| compound | symmetry | case | method | remark | result |
|---|---|---|---|---|---|
| FeCo5Ni2 | No. 139 | (100) surface, thickness t = 3.5 Å | DFT (r2SCAN) | doubtful | spin polarization near the Fermi level -56.56 % |
| NiAu2 | No. 139 | Pt_{Au} center, 1 out of 18 | DFT (r2SCAN) | doubtful | spin polarization near the Fermi level -25.41 %; total spin moment per cell 3.044 Bohr magnetons |